First-principles data

* aluminum nitride, Ge_Al-S_N associate, charge +1, spin 1/2, about Cs symmetry, nucleus: S with 3 Al at 2.23 to 2.27 Å and 1 Ge at 2.34 Å, part of the defect, 2.34 Å from the atom with the most spin: r2SCAN on HSE06 geometries (remark: this charge is never the stable one) CQ(³³S) -6.23 MHz, site spin magnetisation (Voronoi-cell integration) -0.006 electrons
* monoclinic hafnium oxide in P21/c, S_O-Sr_Hf associate, charge +1, spin 1/2, on the O site with 3 Hf at a mean 2.08 Å, about C1 symmetry, nucleus: S with 2 O at 1.66 to 2.03 Å, 3 Hf at 2.49 to 3.31 Å and 1 Sr at 2.74 Å, part of the defect and with the most spin: r2SCAN on HSE06 geometries (remark: this charge is never the stable one) CQ(³³S) -47.8 MHz, site spin magnetisation (Voronoi-cell integration) 0.469 electrons